the third transition state in the aqueous cleavage of the Si-Si bond of SiH(OSiH3)2-SiH3 (a cluster model of silicon's native oxide) by OH⁻ with N(CH3)4⁺, 3 further explicit waters, etchant at 1 mol/L, its parts already together, associative path; at this point: H transfer
functional: B3LYP-D4/C-PCM
Si–Si(leaving group) distance: 4.029 angstrom
magnitude of the unstable-mode frequency: 974 cm-1

second transition state in the aqueous cleavage of the Si-Si bond of SiH2F-SiH3 (a cluster model of silicon) by F⁻ with NH4⁺, 3 further explicit waters, etchant at 1 mol/L, its parts already together, associative path; at this point: Si-O forms and Si-Si breaks
functional: B3LYP-D4/C-PCM
Si–Si(leaving group) distance: 3.103 angstrom
magnitude of the unstable-mode frequency: 99 cm-1

second intermediate in the aqueous cleavage of the Si-Si bond of SiH(OH)2-SiH3 (a cluster model of silicon) by water (helped by NH3), 3 further explicit waters, etchant at 1 mol/L, associative path; at this point: adduct
functional: B3LYP-D4/C-PCM
Si–Si(leaving group) distance: 2.372 angstrom

the second intermediate in the aqueous cleavage of the Si-Si bond of SiH(OSiH3)2-SiH3 (a cluster model of silicon's native oxide) by NH2O⁻, 3 further explicit waters, etchant at 1 mol/L, associative path; at this point: with the bond broken and a new group on the center
functional: B3LYP-D4/C-PCM
Si–Si(leaving group) distance: 4.334 angstrom

TS-1 of Si-Si bond breaking by HF in the silicon model cluster Si(OH)3-SiH(SiH3)2 in aqueous solution, 3 further explicit waters, etchant at 1 mol/L, associative path; at this point: Si-F forms
functional: B3LYP-D4/C-PCM
Si–Si(leaving group) distance: 2.333 angstrom
magnitude of the unstable-mode frequency: 150 cm-1
forming Si–F bond distance: 2.194 angstrom
angle between the incoming and leaving groups at the reaction center: 79 deg